Computed values

Within HSE, Sc2ZrN3 (P-3m1) (remark: doubtful: it includes the strain energy of another functional's geometry) is found to have a formation energy per atom of -2.04 eV/atom.
Within GGA-PBEsol, TaTi4Pt3 (Cmmm) is found to have an average volume per atom of 15.6 Å³/atom.
Zr8CN2(001) surface (C2/m) (9.7 Å film) was studied in SOGGA, where its work function φ equals 3.98 eV.
Within r²SCAN, YAu4Sn (P4/mmm) is found to have an a of 3.707 angstrom and a cell parameter along the c axis of 8.964 angstrom.
The (110) surface of Sr2MgZn (Fm-3m) (5.6 Å film) was studied in HSE (remark: doubtful: it includes the strain energy of another functional's geometry), where its specific surface energy equals 0.46 J/m2.
Within PBEsol+DMFT, substitutional Mn on the Zn site (site 1 of 2) in monoclinic ZnAs2 (1 in 8) is found to have a largest screened d-shell local moment in the paramagnetic phase of 4.651 Bohr magnetons and a largest instantaneous d-shell magnetic moment of 4.692 Bohr magnetons.
Within HSE, substitutional Zr on the Nb site (3-fold site) in hexagonal perovskite Ba5Nb4O15 (1 in 4) is found to have a computed max. energy gap near EF of 3.239 eV, a computed occupied-unoccupied gap of 0.000 eV, a total spin magnetic moment of the cell of 1 Bohr magnetons and a maximum spin magnetic moment on a single atom of 0.320 Bohr magnetons. Experiment gives undoped Ba5Nb4O15 (layered perovskite, P-3m1) a band gap of 3.85 eV.
Within r²SCAN+D3(BJ), neutral antisite Te on the S sublattice (site 6 of 7) in Ti2Mo2S7Te (P3m1) (36-atom cell, from the pure elements) is found to have a defect formation energy of 1.22 eV.
Within HSE, Y2Ge3 (Immm) is found to have an electronic density of states near the Fermi level (within about 0.2 eV) of 0.290 states/eV per atom.
Within r²SCAN, Ir8Al7Co (Fd-3m) (far pair) is found to have an electronic density of states near the Fermi level (within about 0.4 eV) of 0.173 states/eV per atom, an electron spin polarization in an energy window around EF of 0.03 %, a total spin magnetic moment of the cell of 4.904 Bohr magnetons and a maximum spin magnetic moment on a single atom of 2.049 Bohr magnetons.
Substitutional Co on the Fe site in CuFeSb (R-3m) (1 in 8) was studied in PBEsol+DMFT, where its largest screened d-shell local moment in the paramagnetic phase equals 1.077 Bohr magnetons and its largest instantaneous d-shell magnetic moment equals 2.004 Bohr magnetons.
Ca2PdCu4Ge3 (P-4m2) was studied in mBEEF, where its electronic density of states near the Fermi level (within about 0.4 eV) equals 0.381 states/eV per atom.
Within r²SCAN, neutral antisite Si on the Co sublattice (next to 1 Al and 7 Si) in Co3AlSi5 (P-1) (36-atom cell) is found to have an electronic density of states near the Fermi level (within about 0.4 eV) of 0.335 states/eV per atom.
TaNb2W2Si10(010) surface (Fmmm) (8.0 Å film) was studied in vdW-DF2, where its work function φ equals 4.31 eV.
Within HSE, HfTiTaPd (P4mm) is found to have an electronic density of states near the Fermi level (within about 0.4 eV) of 0.695 states/eV per atom.
Within GGA-PBEsol, the neutral N interstitial in BaRh6Ge4 (P-6m2) (33-atom cell) is found to have an electronic density of states near the Fermi level (within about 0.4 eV) of 0.410 states/eV per atom.
Within MS-PBEl, the (100) surface of Mg8Bi (I4/mmm) (4.9 Å film) is found to have a computed energy band gap of 0.00 eV.
Within r²SCAN, neutral antisite Mg on the Rh sublattice in Mg4Rh2Ag3 (P-3m1) (36-atom cell) is found to have a mean outward displacement of first-shell atoms from the defect site of 0.060 angstrom and a maximum host-atom displacement of 0.217 angstrom.
Within optPBE-vdW, neutral antisite Te on the S sublattice in Zn4SSeTe2 (I-4) (32-atom cell, from the pure elements) (remark: doubtful: it includes the strain energy of another functional's geometry) is found to have a defect formation energy of 1.35 eV.
Within GGA-PBEsol, ordered Mg0.2Cd0.8O(110) surface (I4/mmm) (9.3 Å film) is found to have a specific surface energy of 0.63 J/m2.
Within AM05, BaAgF5(100) surface (P-1) (8.3 Å film) is found to have a valence band maximum below the vacuum level of 6.49 eV.
Within GGA-PBEsol, substitutional Co on the Ru site in OsRuP4 (P2/m) (1 in 8) is found to have a computed occupied-unoccupied gap of 0.000 eV.
Within HSE, AgAl(100) surface (C2/m) (4.1 Å film) is found to have a work function φ of 4.26 eV.
Within r²SCAN+SOC, a neutral As vacancy in Ti6AuAs2 (P31m) (27-atom cell, from the pure elements) (remark: doubtful: it includes the strain energy of another functional's geometry) is found to have a defect formation energy of 4.80 eV.